We ran DFT-r2SCAN on an O atom (bonded to 1 In and 2 Zn at 1.87 to 2.04 Å) in am-InGaZnO$_4$ (melt-quench model no. 7, without defects) (remark: such values missed their lab check; a learned potential made the glass; the sign means little, as η is near 1) and found that its quadrupole coupling C_Q of ¹⁷O is -3.14 MHz and its field-gradient asymmetry η is 0.97.